Calculated properties

NaGaCr2O8 (space group C2/m)
functional: r2SCAN
static dielectric constant κ: 8.0